Q: What does PBE+D3(BJ) give for Bi$_6$Te$_5$Se (space group No. 156)?
A: The a is 4.388 Å, the lattice constant c is 23.64 Å, the theoretical density is 8.300 g cm⁻³, the average distance from each atom to its closest neighbor is 3.082 Å, the shortest Bi–neighbor distance in the first coordination shell is 3.051 Å and the longest Bi bond length in the first coordination shell is 3.247 Å.